BaSrHfZrO6 (space group F-43m) was studied in r²SCAN, where its formation energy equals -3.68 eV/atom.

MoGeSi (space group Fdd2) was studied in PET-MAD-S 1.6 (machine-learned potential), where its formation energy equals -0.22 eV/atom.

Within PBE+D2, NbOBrI (space group C2, No. 5) (remark: doubtful: it includes the strain energy of another functional's geometry) is found to have a formation energy of -1.62 eV/atom.

Within LDA, MnNb (space group Cmmm, No. 65) (remark: doubtful: it includes the strain energy of another functional's geometry) is found to have a formation energy of 0.12 eV/atom.

Within PBEsol, W2NbTaS2O6 (space group Cm, No. 8) is found to have a formation energy of -1.78 eV/atom.

BaCdOSe (space group Pm) was studied in r²SCAN, where its formation energy equals -1.74 eV/atom.

As measured, InP (F-43m) has a formation enthalpy of -88.7 kJ/mol (298 K). ZB indium phosphide was studied in PBE, where its formation energy equals -0.26 eV/atom.

SnNiAg2 (space group P4/nmm, No. 129) was studied in PBEsol, where its formation energy equals -0.06 eV/atom.

As measured, SiS2 (Ibam) has a formation enthalpy of -250.6 kJ/mol (298 K). orthorhombic silicon disulfide (space group Ibam, No. 72) was studied in PET-MAD-S 1.6+D3(BJ) (machine-learned potential), where its formation energy equals -0.83 eV/atom.

Within PBE, Ti4TaC5 (space group R-3m, No. 166) (remark: doubtful: it includes the strain energy of another functional's geometry) is found to have a formation energy of -0.90 eV/atom.

Within revTPSS, NbTaO3 (space group Cm, No. 8) (remark: doubtful: it includes the strain energy of another functional's geometry) is found to have a formation energy of -2.23 eV/atom.

NiCoV2Si8 (space group C2/m, No. 12) was studied in MACE-MPA-0 (machine-learned potential), where its formation energy equals -0.26 eV/atom.

Li2TaNbO6 (space group R3) was studied in PBEsol, where its formation energy equals -2.70 eV/atom.

Within optB88-vdW, Al4V7TiC4 (space group Pm, No. 6) (remark: doubtful: it includes the strain energy of another functional's geometry) is found to have a formation energy of -0.58 eV/atom.

VNb5N6 (space group P-6, No. 174) was studied in LDA, where its formation energy equals -1.52 eV/atom.

ordered CdS0.8Se0.2 (space group Imm2, No. 44) was studied in PET-MAD-S 1.6 (machine-learned potential), where its formation energy equals -0.81 eV/atom.

Within optB86b-vdW, NiCoGeSi (space group Pmn21, No. 31) (remark: doubtful: it includes the strain energy of another functional's geometry) is found to have a formation energy of -0.40 eV/atom.

ordered Ta0.5Nb0.5N (space group Pmm2, No. 25) was studied in SCAN (remark: doubtful: it includes the strain energy of another functional's geometry), where its formation energy equals -1.27 eV/atom.

Within PW91, PbTaSe2 (space group P-6m2, No. 187) (remark: doubtful: it includes the strain energy of another functional's geometry) is found to have a formation energy of -0.66 eV/atom.

Within PET-OMAD-S (machine-learned potential), Cd3Nb2Sb3P (space group R3m, No. 160) is found to have a formation energy of 0.13 eV/atom.

PdNiCoRuSi8 (space group R3m, No. 160) was studied in r²SCAN, where its formation energy equals -0.32 eV/atom.

Within SevenNet-0 (machine-learned potential), AgLi2F6 (space group P42/mnm, No. 136) is found to have a formation energy of -1.76 eV/atom.

Within PET-MAD-S 1.6 (machine-learned potential), ZnPdMgCa2 (space group Imm2, No. 44) is found to have a formation energy of -0.45 eV/atom.

CrSr3N3 (space group P63/m, No. 176) was studied in PBEsol (remark: doubtful: it includes the strain energy of another functional's geometry), where its formation energy equals -0.94 eV/atom.